Calculated properties

Al4SeS3 (P-6m2, hexagonal) / RPBE+D3 / directional harmonic mean hole mass ⟨1/m_h*⟩⁻¹: 0.652 mₑ / energy relative to the P3m1 ordering: -0.079 meV atom⁻¹
WMoS2Se2 (P-6m2) / GGA-PBE (remark: doubtful: it includes the strain energy of another functional's geometry) / ΔE_f: -0.73 eV atom⁻¹